Calculated properties

optB88-vdW//rev-vdW-DF2 run on decomposition of W(CH3)6* to W(CH3)5* + CH3* on t-WSi2(112) with Si termination and a precoverage of 4.8 I/nm², 1.24 nm² cell (remark: the same calculation in rev-vdW-DF2 missed its lab check on clean surfaces' barriers; the barrier may be too high, as the path starts above the reactants' lowest state; the surface itself rearranges; the layer rearranges into a higher form than its reference, and a lower one may exist; the path may rise further; only an estimate, as no saddle converged) finished: activation energy from the adsorbed reactant = 0.74 eV, E_TS relative to the gas-phase reactant = 0.22 eV
rev-vdW-DF2 run on a 6-atom Sn cluster on 4H-SiC(0001), with one H on each top Si atom, unreacted with the surface (remark: the same calculation in r2SCAN+rVV10 missed its lab check) finished: energy of the non-flat (heaped or upright) geometry referenced to the flat-lying geometry = -1.57 eV
RPBE//rev-vdW-DF2 run on reaction AlH3(N(CH3)3)* → AlH3* + N(CH3)3* on Al-terminated RuAl(100) precovered with 22.3 Ru per nm², 1.07 nm² cell (remark: a bond is so stretched that an adsorbate may be little more than its pieces; the program warned about an electronic state; a pose with a barely broken bond is lower; an adsorbed state may be short-lived; it may split as it lands; the layer has a lower arrangement that the search missed; the layer is metastable) finished: activation energy from the adsorbed reactant = 1.79 eV
DD-RSH-CAM run on MgAl2O4 spinel [Fd-3m, no. 227], Ag_i defect (remark: a lower state may be missing; this method missed its lab check on levels) finished: ZPL energy for electron capture by the +2 charge state = 6.64 eV, reorganization energy for electron capture by the q = +2 defect = 1.41 eV, mean phonon energy ħω for electron capture at q = +2 = 86 meV, lower-bound estimate of the Huang–Rhys parameter S for electron trapping in charge state +2 = 16.5, classical activation energy for non-radiative electron capture by a centre of charge +2 = 4.85 eV, PL peak position for radiative electron capture by the +2 charge state = 5.23 eV